Computed values

Task: estimate the ωB97X-D3(BJ) result for an intermediate in the gas-phase ligand-exchange reaction NbF<sub>5</sub> + Al(CH<sub>3</sub>)<sub>3</sub> → Nb(CH<sub>3</sub>)F<sub>4</sub> + Al(CH<sub>3</sub>)<sub>2</sub>F (singlet, with both the reactant and the product bonds).
Answer: Nb-F distance (bond that the reaction breaks) 2.09 Å, Nb-F Mayer bond order (bond that the reaction breaks) 0.38, Al-C distance (bond that the reaction breaks) 2.17 Å, Al-C Mayer bond order (bond that the reaction breaks) 0.42, Nb-C distance (bond that the reaction forms) 2.32 Å and Nb-C Mayer bond order (bond that the reaction forms) 0.78

Q: What does ωB97X-D3(BJ) give for the gas-phase complex formed between NbF5 and (CH3)2NNH2 before protolysis releases HF and leaves Nb(CH3N(CH3)NH)F4 (multiplicity = 1)?
A: The Nb-F distance (bond that the reaction breaks) is 1.89 Å, the Nb-F Mayer bond order (bond that the reaction breaks) is 0.88, the H-N distance (bond that the reaction breaks) is 1.02 Å, the H-N Mayer bond order (bond that the reaction breaks) is 0.97, the Nb-N distance (bond that the reaction forms) is 2.36 Å and the Nb-N Mayer bond order (bond that the reaction forms) is 0.43.

Q: What does ωB97X-D3(BJ) give for the NbF<sub>5</sub> + SiCl<sub>4</sub> → NbClF<sub>4</sub> + SiCl<sub>3</sub>F ligand-exchange transition state in the gas phase (singlet PES)?
A: The Nb-F distance (breaking bond) is 2.13 Å, the Nb-F Mayer bond order (breaking bond) is 0.32, the Si-Cl distance (breaking bond) is 2.38 Å, the Si-Cl Mayer bond order (breaking bond) is 0.59, the Nb-Cl distance (forming bond) is 2.48 Å and the Nb-Cl Mayer bond order (forming bond) is 0.65.

Task: estimate the ωB97X-D3(BJ) result for the product complex of the vapor-phase ligand redistribution NbF<sub>5</sub> + SiH(CH<sub>3</sub>)<sub>3</sub> → NbHF<sub>4</sub> + SiF(CH<sub>3</sub>)<sub>3</sub> (S = 0).
Answer: Nb-F distance (bond that the reaction breaks) 2.34 Å, Nb-F Mayer bond order (bond that the reaction breaks) 0.18, Si-H distance (bond that the reaction breaks) 3.92 Å, Si-H Mayer bond order (bond that the reaction breaks) 0.00, Nb-H distance (bond that the reaction forms) 1.73 Å and Nb-H Mayer bond order (bond that the reaction forms) 0.96